Formula; Space group; System; Functional; Remark; Result
WAl; -; (001)-oriented film, film thickness ~12 Å, {100}-oriented with respect to the parent cubic axes, Cu in place of the outermost Al; GGA-PBEsol; -; "average nearest-neighbor distance 2.663 Å; vertical distance between the top and bottom atoms 9.795 Å; dNN between a substituted site and the rest of the film 2.658 Å"
Ti2ZnAl; P4/mmm, No. 123; (110) facet, d_slab = 9.9 Å; r²SCAN; -; "average nearest-neighbor distance 2.750 Å; slab thickness d between the centres of the outermost atoms 7.984 Å; min. internuclear distance 2.712 Å"
Ga3AlP3Sb; R3m; (11-20) surface, 9.9 Å film; HSE; -; "average nearest-neighbor distance 2.381 Å; slab thickness d between the centres of the outermost atoms 9.246 Å; min. internuclear distance 2.312 Å"
YbTaO4 (ytterbium orthotantalate); P2/c, No. 13; (010) facet, d_slab = 10.7 Å; r²SCAN; -; "average nearest-neighbor distance 1.950 Å; slab thickness d between the centres of the outermost atoms 9.949 Å; min. internuclear distance 1.845 Å"
CaY2Se4; Imma; (110) surface, 11.6 Å film; HSE; -; "average nearest-neighbor distance 2.819 Å; slab thickness d between the centres of the outermost atoms 10.06 Å; min. internuclear distance 2.761 Å"
AgCuTl2Cl6; I4/mmm, No. 139; (100) facet, d_slab = 6.9 Å; r²SCAN; -; "average nearest-neighbor distance 2.460 Å; slab thickness d between the centres of the outermost atoms 6.546 Å; min. internuclear distance 2.204 Å"
ZrPt4Pd; Cmcm, No. 63; (010) facet, d_slab = 11.9 Å; r²SCAN; -; "average nearest-neighbor distance 2.763 Å; slab thickness d between the centres of the outermost atoms 9.984 Å; min. internuclear distance 2.724 Å"
Fe2PtNi; I4/mmm, No. 139; (100) facet, d_slab = 3.6 Å; r²SCAN; -; "average nearest-neighbor distance 2.502 Å; slab thickness d between the centres of the outermost atoms 2.166 Å; min. internuclear distance 2.501 Å"
SrAl; -; (11-20) film, about 9 Å thick, with In for the outermost Al; GGA-PBEsol; -; "average nearest-neighbor distance 2.995 Å; vertical distance between the top and bottom atoms 7.254 Å; dNN between a substituted site and the rest of the film 2.787 Å"
Fe7GaAl4; P-3m1, No. 164; (10-10) facet, d_slab = 10.5 Å; GGA-PBEsol; -; "average nearest-neighbor distance 2.408 Å; slab thickness d between the centres of the outermost atoms 9.225 Å; min. internuclear distance 2.339 Å"
Ba2AgO4; I4/mmm, No. 139; (001) facet, d_slab = 12.9 Å; r²SCAN; -; "average nearest-neighbor distance 2.236 Å; slab thickness d between the centres of the outermost atoms 10.59 Å; min. internuclear distance 2.030 Å"
Cs2AgNbS4; Fddd, No. 70; (010) facet, d_slab = 10.6 Å; HSE; -; "average nearest-neighbor distance 2.596 Å; slab thickness d between the centres of the outermost atoms 9.555 Å; min. internuclear distance 2.266 Å"
Sr2SiO4 (distrontium silicate); Fddd, No. 70; (010) facet, d_slab = 10.2 Å; HSE; -; "average nearest-neighbor distance 1.850 Å; slab thickness d between the centres of the outermost atoms 9.417 Å; min. internuclear distance 1.623 Å"
ordered Hf0.5Ti0.5C; -; (100)-oriented film, film thickness ~10 Å, {110}-oriented with respect to the parent cubic axes, Nb in place of the outermost Ti; GGA-PBEsol; -; "average nearest-neighbor distance 2.127 Å; vertical distance between the top and bottom atoms 7.839 Å; dNN between a substituted site and the rest of the film 2.018 Å"
Mo2N (dimolybdenum nitride); Pmmn, No. 59; (100) facet, d_slab = 5.7 Å; r²SCAN; -; "average nearest-neighbor distance 2.032 Å; slab thickness d between the centres of the outermost atoms 4.517 Å; min. internuclear distance 1.950 Å"
TaMn; -; (110)-oriented film, ~13 Å thick, outermost Mn replaced by Fe; GGA-PBEsol; -; "average nearest-neighbor distance 2.563 Å; vertical distance between the top and bottom atoms 10.72 Å; dNN between a substituted site and the rest of the film 2.461 Å"
Y2Pt2In; P4/mbm, No. 127; (100) facet, d_slab = 15.4 Å; r²SCAN; -; "average nearest-neighbor distance 2.853 Å; slab thickness d between the centres of the outermost atoms 14.10 Å; min. internuclear distance 2.799 Å"
HfNi2Si2; I4/mmm; (100) surface, 7.4 Å film; r²SCAN; -; "average nearest-neighbor distance 2.336 Å; slab thickness d between the centres of the outermost atoms 6.018 Å; min. internuclear distance 2.211 Å"
PuBi (plutonium bismuthide); Fm-3m, No. 225; (110) facet, d_slab = 8.9 Å; GGA-PBEsol; not the ground state; "average nearest-neighbor distance 3.137 Å; slab thickness d between the centres of the outermost atoms 7.090 Å; min. internuclear distance 3.104 Å"
Ru2CoAl3; P4/mmm, No. 123; (101) facet, d_slab = 11.1 Å; GGA-PBEsol; -; "average nearest-neighbor distance 2.477 Å; slab thickness d between the centres of the outermost atoms 9.899 Å; min. internuclear distance 2.381 Å"
BaSrSi; F-43m, No. 216; (110) facet, d_slab = 5.5 Å; r²SCAN; -; "average nearest-neighbor distance 3.132 Å; slab thickness d between the centres of the outermost atoms 3.213 Å; min. internuclear distance 3.064 Å"
MgYNi2Ga2; P-3m1, No. 164; (11-20) facet, d_slab = 6.2 Å; r²SCAN; -; "average nearest-neighbor distance 2.503 Å; slab thickness d between the centres of the outermost atoms 4.566 Å; min. internuclear distance 2.359 Å"
TbB2 (terbium diboride); -; (11-20)-oriented film, ~8 Å thick, outermost Tb replaced by Lu; GGA-PBEsol; -; "average nearest-neighbor distance 2.018 Å; vertical distance between the top and bottom atoms 6.566 Å; dNN between a substituted site and the rest of the film 2.684 Å"
TiTaAl; P6_3/mmc, No. 194; (10-10) facet, d_slab = 7.9 Å; r²SCAN; -; "average nearest-neighbor distance 2.634 Å; slab thickness d between the centres of the outermost atoms 6.603 Å; min. internuclear distance 2.619 Å"
ordered Ta0.5Nb0.5N; P-6m2, No. 187; (11-20) facet, d_slab = 5.9 Å; r²SCAN; -; "average nearest-neighbor distance 2.107 Å; slab thickness d between the centres of the outermost atoms 4.241 Å; min. internuclear distance 2.035 Å"
ordered IrIn0.5Ga0.5; P4/mmm, No. 123; (110) facet, d_slab = 12.6 Å; r²SCAN; -; "average nearest-neighbor distance 2.627 Å; slab thickness d between the centres of the outermost atoms 11.11 Å; min. internuclear distance 2.525 Å"
CoSe (cobalt monoselenide); R-3m, No. 166; 2D sheet, 1-layer; r²SCAN+rVV10; -; "average nearest-neighbor distance 2.263 Å; vertical distance between the top and bottom atoms 3.047 Å; lattice parameter a 3.689 Å"
Ca4Pt3; R-3m; (0001) surface, 7.9 Å film; r²SCAN; -; "average nearest-neighbor distance 2.951 Å; slab thickness d between the centres of the outermost atoms 5.953 Å; min. internuclear distance 2.932 Å"
CrIr; Pmma, No. 51; (100) facet, d_slab = 10.4 Å; GGA-PBEsol; -; "average nearest-neighbor distance 2.475 Å; slab thickness d between the centres of the outermost atoms 8.267 Å; min. internuclear distance 2.421 Å"
CoPt3Ni2; C2/m, No. 12; (100) facet, d_slab = 12.9 Å; r²SCAN; -; "average nearest-neighbor distance 2.595 Å; slab thickness d between the centres of the outermost atoms 10.87 Å; min. internuclear distance 2.587 Å"
NbO (niobium(II) oxide); -; (110)-oriented film, ~10 Å thick, outermost Nb replaced by Ta; GGA-PBEsol; -; "average nearest-neighbor distance 2.000 Å; vertical distance between the top and bottom atoms 8.537 Å; dNN between a substituted site and the rest of the film 1.961 Å"
RuIr3; R-3m; (10-10) surface, 7.8 Å film; r²SCAN; -; "average nearest-neighbor distance 2.627 Å; slab thickness d between the centres of the outermost atoms 6.799 Å; min. internuclear distance 2.541 Å"